HSE06 gives the (11-20) surface of ZnMoF6 (space group R-3) (13.0 Å film) an ionization energy of 7.3 eV.
PBEsol predicts that a CrCuSr$_2$O$_3$S(100) slab (space group P4/nmm) (5.8 Å thick film) has an ionization energy of 2.8 eV.